DFT results

Formula, System, Method, Remark, Result
an isolated pair of neutral Mg and Ge atoms, "lowest electronic state found, relative to the separate atoms", scalar-relativistic LDA, not checked against measurements, interaction energy ΔE_int at 1.8 Å 2.032 eV; interaction energy ΔE_int at 2 Å -0.082 eV; interaction energy ΔE_int at 2.2 Å -1.062 eV; interaction energy ΔE_int at 2.4 Å -1.419 eV
a free-standing (110) film of 4 cation layers cut from rutile (P42/mnm) TiO2, bare, r²SCAN+rVV10, not checked against measurements, "effective co-ordination number of cation layer 1, counting inwards from each face and averaging the two 5.0; effective co-ordination number of cation layer 2, counting inwards from each face and averaging the two 5.5"
gas-phase reaction HfCp2Cl2 + Si(OH)(NH2)3 → Hf(OSi(NH2)3)Cp2Cl + HCl, second reactant: a molecular model of a silanol on nitride; surface modeled: silicon nitride, r²SCAN-D4//ωB97X-D3(BJ), not checked against measurements; the saddle lies below the separated products, 298 K activation enthalpy for the singlet channel measured from the separated-reactant asymptote -7.6 kJ mol⁻¹
surface reaction CCHCH2O_ads → CCHCHO_ads + H_ads on single-crystal Co(0001), -, r²SCAN+rVV10//rev-vdW-DF2, the same calculation in rev-vdW-DF2 missed its lab check, forward activation barrier from the adsorbed reactant 0.86 eV